DFT results

Within PET-OMat-S (machine-learned potential), Cd5S2Se3 (R3m) (-1% biaxial strain in the (0001) plane) is found to have a lowest zone-center optical phonon frequency (negative if imaginary) of 25.63 cm^-1.
GaN (R3m) was studied in DFT-PBEsol, where its lowest zone-center optical phonon frequency (negative if imaginary) equals 87.02 cm^-1, its one-third of the trace of the high-frequency dielectric tensor equals 5.978, its n_avg (long-wavelength limit, mean over directions) equals 2.445 and its birefringence n∥ − n⊥ relative to the optic axis equals 0.016. Measurements on GaN (P63mc) find an electronic permittivity of 5.5. Measurements on GaN (wurtzite, P63mc) find a refractive index of 2.3 (infrared).
TiSn3C4 (R3m) was studied in DFT-PBEsol, where its lowest zone-center optical phonon frequency (negative if imaginary) equals 67.68 cm^-1.
BaGa2Te4 (Cccm) (on the lattice of SrGa2Te4) was studied in DFT-HSE06, where its lowest zone-center optical phonon frequency (negative if imaginary) equals 27.38 cm^-1.